Computed values

Formula  Case  Theory  Remark  Bond strength (BDE, 0 K) [eV]
gas-phase dissociation BCl2(acac) → BCl2 + acac  acac: acetylacetonato  r2SCAN-D4//ωB97X-D3(BJ)  not checked against measurements  5.49
gas-phase dissociation Ge(OEt)4 → Ge(OEt)3 + OEt  -  ωB97M-V//ωB97X-D3(BJ)  not checked against measurements; a structure keeps a stray imaginary mode  3.86